initially clean Cu(111) with 4.6 F atoms added per nm², recoil ejection of Cu from the surface, kick along the outward normal to Cu, 9 Cu-Cu and 1 Cu-F bonds to the surface, 1.45 Å below the highest atom, 0.66 nm² cell at 0 K, one trajectory at 5.57 eV recoil by r2SCAN molecular dynamics (remark: may be off, as the trajectory didn't conserve energy well) → kinetic energy of the Cu along the normal (at 14.14 fs) 5.01 eV, kinetic energy of the Cu along the normal (at 26.02 fs) 4.21 eV, kinetic energy of the Cu along the normal (at 41.41 fs) 3.49 eV, kinetic energy of the Cu along the normal (at 58.52 fs) 2.65 eV, kinetic energy of the Cu along the normal (at 77.91 fs) 1.84 eV, kinetic energy of the Cu along the normal (at 100.79 fs) 1.20 eV